Simulation summary

* GeSb₂Se₄, 2D sheet: PBEsol (remark: doubtful) WF 5.55 eV
* GeBi2Te4 (space group R-3m), As substituting for Te (6-fold site), 1 in 16: rev-vdW-DF2 energy of substitution 0.93 eV